Computed values

Within PBE+D3(BJ), Mo2ReS8W [P3m1, trigonal] (+1.2% biaxial strain in the (0001) plane) is found to have a density of electronic states g(E) within roughly 0.4 eV on either side of the Fermi level of 0.262 states/eV per atom, a DOS spin polarization near E_F of 18.88 %, a max. atomic spin moment m_s of 0.415 μ_B, a strain energy per atom of 2.367 meV/atom and an average in-plane normal stress (+ tensile, − compressive) of 2.351 GPa.
Within DFT-LDA, ReS3SeW [P3m1, trigonal] is found to have a density of electronic states g(E) within roughly 0.4 eV on either side of the Fermi level of 0.448 states/eV per atom and a max. atomic spin moment m_s of 0.000 μ_B.
Cl2Cu2Mg3O4 [I4/mmm, tetragonal] (at 12 GPa) was studied in revTPSS, where its density of electronic states g(E) within roughly 0.4 eV on either side of the Fermi level equals 0.141 states/eV per atom.
Co2NiSi2V [Pmn21, orthorhombic] was studied in DFT (PBE), where its density of electronic states g(E) within roughly 0.4 eV on either side of the Fermi level equals 0.990 states/eV per atom.
Within rev-vdW-DF2, Pb2SnTi12Tl [P-6m2, hexagonal] is found to have a density of electronic states g(E) within roughly 0.4 eV on either side of the Fermi level of 1.253 states/eV per atom.
As2MgP2Ru6 [Amm2, orthorhombic] (+2% biaxial strain in the (001) plane) was studied in DFT-LDA, where its density of electronic states g(E) within roughly 0.4 eV on either side of the Fermi level equals 0.652 states/eV per atom.
Within revPBE, AgCaO2 [Cmme, orthorhombic] is found to have a density of electronic states g(E) within roughly 0.4 eV on either side of the Fermi level of 0.214 states/eV per atom.
Within DFT-LDA, CGe3Si2Sn2 [Cmm2, orthorhombic] is found to have a density of electronic states g(E) within roughly 0.4 eV on either side of the Fermi level of 0.058 states/eV per atom.
Cr2NiO3 [P-3m1, trigonal] was studied in DFT (PBE), where its density of electronic states g(E) within roughly 0.4 eV on either side of the Fermi level equals 0.682 states/eV per atom, its largest normal-mode wavenumber at the simulation cell's Brillouin-zone center equals 365.2 cm-1 and its max. atomic spin moment m_s equals 2.681 μ_B.
Within DFT (PBEsol), CdMn2O3 [C2/m, monoclinic] (no spin) is found to have a density of electronic states g(E) within roughly 0.4 eV on either side of the Fermi level of 1.051 states/eV per atom and an E − E_FM (FM-initialized reference) of 505.1 meV per Mn atom.
MnFePtCo [Pmmm] was studied in DFT (PBE), where its density of electronic states g(E) within roughly 0.4 eV on either side of the Fermi level equals 1.191 states/eV per atom and its max. atomic spin moment m_s equals 3.010 μ_B.
SiMo4Ge7 [Pm] (+4.5% biaxial strain in the (001) plane, other dimensions held) was studied in DFT (r2SCAN), where its density of electronic states g(E) within roughly 0.4 eV on either side of the Fermi level equals 0.159 states/eV per atom, its strain energy per atom equals 69.17 meV/atom and its average in-plane normal stress (+ tensile, − compressive) equals 14.45 GPa.